Formula; Space group; System; Method; ⁶⁹Ga quadrupolar coupling constant CQ [MHz]; net spin within the atom's Voronoi cell [electrons]
wurtzite GaN; #186; (Mn_Ga–Zn_Ga) defect complex, charge -1, spin 2, about Cs symmetry, nucleus: Ga with 4 N at 1.92 to 1.96 Å, 3.16 Å from the atom with the most spin, mean of 2 alike; PBEsol on HSE06 geometries; -10.3; 0.011